Calculated properties

When Ti2Co3Al (space group P4/mmm) is calculated with PET-OMat-S (machine-learned potential), the lowest Γ-point phonon frequency excluding acoustic modes (imaginary reported as negative) is 125.7 cm-1. When Sn2Si3Ge3 (space group Pm) (-1% uniaxial strain along [001]) is calculated with GFN1-xTB (tight binding) (remark: without LO-TO splitting), the highest phonon wavenumber at q = 0 (without LO–TO splitting) is 374 cm-1. We ran PBEsol on Cu2Al (space group Cmmm, No. 65) and found that its lowest Γ-point phonon frequency excluding acoustic modes (imaginary reported as negative) is 110.4 cm-1. We ran PBEsol on Li5Ag3 (space group Cmmm, No. 65) and found that its calculated band gap Eg is 0.00 eV. We ran r2SCAN on Ba2MgB2S6 (space group C2/m) and found that its E_f is -1.49 eV/atom. We ran EV93 on Cd3BiClI2 (space group Pm, No. 6) and found that its electron effective mass m* is 0.10 m_e. When alpha-Mg2C3 is calculated with HSE06, the calculated band gap Eg is 2.44 eV. We ran PBEsol on MgBiO3 (space group R-3, No. 148) (under biaxial strain of +1% in the (10-10) plane) and found that its strain-induced change in total energy is 1.889 meV per atom and its mean in-plane normal stress in the tension-positive convention is 2.220 GPa. When Mn2InGa (space group P4/mmm) is calculated with PET-OMat-S (machine-learned potential), the elastic stiffness constant C44 is 60.42 GPa, the Poisson's ratio (Hill) is 0.245, the polycrystalline longitudinal sound velocity is 4.395 km/s, the polycrystalline shear wave velocity is 2.554 km/s and the Debye temperature from elastic wave velocities is 339.4 K. When Ba8P4SO (space group C2/m, No. 12) is calculated with HISS+SOC, the electron effective mass m* is 0.27 m_e. We ran r2SCAN on MnAuGa (space group P63/mmc) (remark: without LO-TO splitting) and found that its highest phonon wavenumber at q = 0 (without LO–TO splitting) is 209 cm-1. When Rh2ZnGe (space group P4/mmm, No. 123) is calculated with PET-MAD-S 1.6 (machine-learned potential), the Hill shear modulus is 67.30 GPa, the Hill-averaged Young's modulus is 178.1 GPa, the elastic stiffness constant C11 is 240.9 GPa, the elastic stiffness constant C12 is 134.8 GPa, the elastic stiffness constant C13 is 130.6 GPa and the elastic stiffness constant C33 is 239.0 GPa. When MgCdSi2As4 (space group I-4) (+1.2% uniaxial strain along [110]) is calculated with PBEsol (remark: doubtful), the static dielectric constant κ is 14.1. We ran PBEsol on Sc2YN3 (space group P-3m1) and found that its E_f is -1.98 eV/atom. We ran r²SCAN+D3(BJ) on S (space group C2/m, No. 12) and found that its density is 2.238 g/cm³, its mean nearest-neighbour (NN) spacing is 1.881 Å, its lattice parameter a is 10.55 Å, its b-axis lattice constant is 7.501 Å, its unit cell dimension c is 5.277 Å and its ∠(a, c) of the conventional cell is 114.4 degrees. Experimentally, S (Fddd) has a density of 2.06 g/cm³ (specific gravity). When Nb5Mo3 (space group P4/mmm, No. 123) is calculated with HSE06, the lowest Γ-point phonon frequency excluding acoustic modes (imaginary reported as negative) is 42.12 cm-1.